DFT results

amorphous InGaZnO4 of low density (5.53 g/cm³), Ga atom (bonded to 4 O; 2.08 Å from the defect) at an O vacancy (charge +2; the missing O was bonded to 1 In, 2 Ga and 1 Zn; nearest metals Ga at 2.1 Å, Ga at 2.2 Å, In at 2.5 Å, Zn at 2.8 Å and Ga at 3.7 Å) / HSE06 on r²SCAN geometries (remark: such values missed their lab check; a learned potential made the glass) / ⁷¹Ga NMR quadrupolar coupling parameter C_Q 25.7 MHz